Computed values

gas-phase reaction RhH(PF3)4 + NH3 → Rh(NH2)(PF3)4 + H2; ωB97M-V//PBE0-D3(BJ) (remark: not checked against measurements; a species has a lower, rearranged form); reaction enthalpy ΔH_r at T = 298 K: 294.6 kJ/mol; Gibbs free energy of reaction at 298 K and 1 bar: 290 kJ/mol; Gibbs free energy of reaction at 500 K and 1 bar: 288 kJ/mol; Gibbs free energy of reaction at 700 K and 1 bar: 285 kJ/mol
hydrogenated amorphous silicon carbonitride (SiCN:H) with 39% H (modelled as Si36N22C28H54), one CO2 molecule, at one cell's bottleneck, centred 2.18 Å from the nearest atom of the undisturbed glass, closest contact O to H 2.37 Å; rev-vdW-DF2 on r²SCAN+rVV10 geometries (remark: not checked against measurements; the glass is a bond-switching model; for the intact gas, which may also react with the glass; the top is approximate, as no saddle converged); E_TS − E_gas for permeation (TS: highest point of the easiest path through the glass, gas: free-gas reference state): -0.01 eV; E_TS − E_min for diffusion (TS: highest point of the easiest path through the glass, min: lowest-energy site): 0.40 eV